First-principles data

Q: What does r²SCAN ΔSCF on r²SCAN+rVV10 geometries give for an F atom (bonded to Mo; F-Mo 1.85 Å) of intact adsorbed MoF6 on pristine (0001) facet of α-phase Al₂O₃ (θ = 0.73 nm⁻²) (remark: not checked against measurements; partly dissociated, with a bond stretched by over 18%; at best metastable, as a reacted form is lower; a bond of the surface opens)?
A: The initial-state part of the F 1s shift (relative to F bonded to Mo in gaseous MoF6) is -1.77 eV.

Q: What does transition-state theory on rev-vdW-DF2//r²SCAN+rVV10 give for the reaction [C4H10O3P]H* + HfI4 → [C4H10O3P]HfI3* + HI at a full inhibitor layer of butylphosphonic acid (bound by BuPO3H2 → PC4H10O3* + ½ H2; 5.4 per nm²) on clean W(110) (1.48 nm² supercell, gas pressure 10 Pa) (remark: not checked against measurements; from a constrained structure, not a true saddle; with estimated vibrations)?
A: The Arrhenius activation energy of the reaction from the adsorbed state (250 °C) is 4.43 eV, the log10 of the rate constant of the reaction from the adsorbed state in s⁻¹ (250 °C) is -30.6 and the log10 of the reaction probability per collision (250 °C) is -44.0.

Q: What does r²SCAN+rVV10 give for wz-AlN with a cation-site B concentration of 2.08% (zero stress, one Al₄₇BN₄₈ special quasirandom structure (SQS), single-domain)?
A: The clamped-ion piezoelectric constant e33 is -0.43 C/m², the internal-strain part of the piezoelectric constant e33 is 1.92 C/m² and the clamped-ion elastic constant C33 is 479 GPa.

Q: What does r²SCAN+rVV10 give for a free-standing (010) film of 6 cation layers cut from polar orthorhombic (Pca21) HfO2 (polar axis c, at +3% biaxial strain, bare) (remark: not checked against measurements; it may have no barrier to the lower form; only metastable)?
A: The mean bond length in cation layer 1 (counted from the surface, mean of both faces) is 2.075 Å, the mean bond length in cation layer 2 (counted from the surface, mean of both faces) is 2.151 Å and the mean bond length in cation layer 3 (counted from the surface, mean of both faces) is 2.154 Å.

Q: What does r2SCAN give for an O atom (bonded to 1 In and 3 Zn; 2.61 Å from the defect) at an O vacancy holding two H (charge +2; as one H on metal and a hydroxyl; the missing O was bonded to 2 In, 1 Ga and 1 Zn; nearest metals Ga at 1.9 Å, Zn at 2.1 Å, In at 2.3 Å, In at 2.5 Å and Zn at 3.3 Å) in InGaZnO₄ quenched into the amorphous state at 3 K ps⁻¹ (remark: such values missed their lab check; a learned potential made the glass)?
A: The quadrupole coupling C_Q of ¹⁷O is -2.10 MHz and the field-gradient asymmetry η is 0.28.

Task: estimate the optB88-vdW//r²SCAN+rVV10 result for the reaction O-H* + Ru(EtCp)2 → O-Ru(EtCp)* + EtCpH (Ru(EtCp)2 = bis(ethylcyclopentadienyl)ruthenium) at a full inhibitor layer of acetic acid (bound by AcOH + OH* → C2H3O2* + H2O; 3.4 per nm²), less one molecule per cell, on native oxide of tungsten, modeled as amorphous WO₃ with 4.1 OH per nm² (cell footprint 1.46 nm²) (remark: not checked against measurements; one patch of a glass that a learned potential made).
Answer: reaction energy (from the separated reactants to the adsorbed products) -0.24 eV

Q: What does r²SCAN-D4//ωB97X-D3(BJ) give for the unimolecular decomposition of TaCl₅(OH₂)(g) to TaCl₄(OH₂)(g) and Cl(g) (remark: not checked against measurements)?
A: The bond dissociation energy at 0 K is 3.87 eV.

Q: What does HISS give for an S vacancy near the interface of amorphous HfO₂ on monolayer WS₂ (1.5 Å into the monolayer WS2 from interface 1, total charge 0, reaction: the S vacancy + H2 → 2 H on its cations) (remark: one path at one site in one model; a lower spin state wasn't relaxed; not checked against measurements)?
A: The forward barrier is 0.58 eV and the reverse barrier is 1.28 eV.

Task: estimate the PBEsol ΔSCF on r²SCAN+rVV10 geometries result for a surface Ti atom (bonded to H and 8 Si; 0.1 Å below the adsorbate-free surface's top heavy atom) beside reacted HCl (split into Cl (on Ti) and H (on Si and Ti)) on bare C54-TiSi2(001) (coverage 0.64 per nm²) (remark: its lab check passed, but had no case like this; the thin slab distorts; the surface is metastable, as it has a lower form; includes a rearrangement of the slab; other products may be lower).
Answer: core-level Ti 2p3/2 binding-energy shift (relative to the substrate's own line) 0.45 eV

Task: estimate the LAK on r²SCAN geometries result for heavily chlorine-doped SnO₂ (P42/mnm) with 1.56% oxygen-site substitution (8.6×10²⁰ cm⁻³) (non-SOC calculation, ordered array of charge-neutral dopants, local symmetry C2v, undoped lattice constants from r2SCAN) (remark: not checked against measurements; another form is close in energy, and other methods may prefer it).
Answer: Fermi level above the conduction band edge 1.060 eV

Task: estimate the r²SCAN-D4/SMD//B3LYP-D4 result for the aqueous cleavage of the Si-Si bond of SiH2(OH)-Si(SiH3)2GeH3 (a cluster model of SiGe) by F⁻ (3 further explicit waters, etchant at 1 mol/L, associative path) (remark: this method missed its lab check; the change with temperature is unreliable).
Answer: log10 of the Eyring rate per bond in s⁻¹ (80 °C, 1 mol/L of etchant) 6.3

Q: What does ωB97M-V//r²SCAN+rVV10 give for the reaction Al(CH3)3(g) + H* → Al(CH3)2* + CH4(g) (exchange with a surface group; the molecule's C atom bonds to the surface group's H atom, and the rest of the molecule stays on the surface) at a surface Al atom on hydrogen-covered AlN(0001) (θ(H) = 3/4, in-plane cell area 1.00 nm²) (remark: not checked against measurements; other bonds change too)?
A: The reaction energy (from the separated reactants to the separated products) is -1.81 eV, the reaction energy (from the separated reactants to the adsorbed products, before desorption) is -1.96 eV and the desorption energy of the gaseous product is 0.14 eV.